[r²SCAN+rVV10] Ir(111) with a (2×2) O adlayer at quarter-monolayer coverage in fcc hollows, band of the C-C stretch of CH bonded to two C and Ru (mixed with the bend of CH bonded to two C and Ru; the 2nd highest in wavenumber of 4 such; 5 modes per cell) at the reacting site after the step Ru(EtCp)2 → C14H17Ru* + H* (Ru(EtCp)2 dissociates at a C-H bond of an ethyl's CH3), A_cell = 1.0 nm² (remark: not checked against measurements; the product may have lower forms): infrared intensity (per cell, field normal to the surface) = 0.8 km/mol
[r²SCAN+rVV10 with HSE06 band edges] cubic GaSb, Co_i defect, μ_i = μ_i(pure element) for every species (remark: an unsure finite-size correction; a lower state may be missing; not checked against measurements): formation energy with Fermi level in mid gap = 1.87 eV, most stable charge with Fermi level in mid gap = 1 e
[rev-vdW-DF2] gaseous Ni(C9H21Si2)2 (C9H21Si2 has SMILES C[Si](C)(C)C=C[CH-][Si](C)(C)C), from the crystal with space group P-1: dipole moment = 0.07 D, lowest harmonic wavenumber = 28 cm-1, mean Ni-C bond length = 2.004 Å
[ωB97M-V//ωB97X-D3(BJ)] gas-phase dissociation Mg(NHMe)(NEtMe) → Mg(NEtMe) + NHMe (remark: not checked against measurements): bond dissociation energy at 0 K = 3.26 eV